{"compound": "(110)-oriented RuNi8 surface", "space_group": "I4/mmm, tetragonal", "system": "10.5 Å film", "method": "DFT-r2SCAN", "surface energy γ [J/m2]": 2.5}
{"compound": "(100)-oriented Y2Sc2Ge2N surface", "space_group": "I4/mmm, tetragonal", "system": "10.6 Å film", "method": "r2SCAN+SOC", "remark": "doubtful: it includes the strain energy of another functional's geometry", "surface energy γ [J/m2]": 1.5}
{"compound": "AgCuAl3", "space_group": "P-3m1", "system": "(10-10) surface, 11.0 Å film", "method": "DFT-r2SCAN", "surface energy γ [J/m2]": 1.3}
{"compound": "(110)-oriented La2Ni3 surface", "space_group": "Cmce, orthorhombic", "system": "6.6 Å film", "method": "PET-OMat-S (machine-learned potential)", "surface energy γ [J/m2]": 1.0}
{"compound": "(100)-oriented NbMo2Al8 surface", "space_group": "C2/m, monoclinic", "system": "9.1 Å film", "method": "HSE12s", "remark": "doubtful: it includes the strain energy of another functional's geometry", "surface energy γ [J/m2]": 2.3}
{"compound": "LiZnPO4 (lithium zinc orthophosphate)", "space_group": "I-4, tetragonal", "system": "(100) face, 4.7 Å film", "method": "MACE-MPA-0 (machine-learned potential)", "surface energy γ [J/m2]": 0.6}
{"compound": "Ti3MoAl2", "space_group": "P-3m1", "system": "(10-10) surface, 11.6 Å film", "method": "MACE-MPA-0 (machine-learned potential)", "surface energy γ [J/m2]": 2.0}
{"compound": "(100)-oriented Ba8Mg surface", "space_group": "I4/mmm, tetragonal", "system": "14.2 Å film", "method": "DFT-r2SCAN", "surface energy γ [J/m2]": 0.3}
{"compound": "(010)-oriented Si2GeN4 surface", "space_group": "P2_1/m, monoclinic", "system": "7.4 Å film", "method": "MACE-MPA-0 (machine-learned potential)", "surface energy γ [J/m2]": 2.3}
{"compound": "(11-20)-oriented CaZnAsH surface", "space_group": "R-3m, rhombohedral", "system": "6.1 Å film", "method": "HISS", "remark": "doubtful: it includes the strain energy of another functional's geometry", "surface energy γ [J/m2]": 0.7}
{"compound": "(100)-oriented TiGeO4 surface", "space_group": "I-4m2, tetragonal", "system": "9.3 Å film", "method": "DFT (LDA)", "remark": "doubtful: it includes the strain energy of another functional's geometry", "surface energy γ [J/m2]": 1.2}
{"compound": "Ga2BN3", "space_group": "Imm2", "system": "(100) surface, 7.4 Å film", "method": "DFT-HSE06", "remark": "doubtful: it includes the strain energy of another functional's geometry", "surface energy γ [J/m2]": 1.5}
{"compound": "ScPtAgZn", "space_group": "F-43m", "system": "(110) surface, 4.5 Å film", "method": "DFT-r2SCAN", "surface energy γ [J/m2]": 1.1}
{"compound": "(10-10)-oriented TiCoGe surface", "space_group": "P6_3mc, hexagonal", "system": "3.4 Å film", "method": "DFT (LDA)", "remark": "doubtful: it includes the strain energy of another functional's geometry", "surface energy γ [J/m2]": 2.9}
{"compound": "Rb2ZrCl4Br2", "space_group": "I4/m", "system": "(101) surface, 17.9 Å film", "method": "DFT-r2SCAN", "surface energy γ [J/m2]": 0.1}
{"compound": "CaMn2Sb2", "space_group": "P-3m1", "system": "(11-20) surface, 8.3 Å film", "method": "DFT (LDA)", "remark": "not the ground state; doubtful: it includes the strain energy of another functional's geometry", "surface energy γ [J/m2]": 0.9}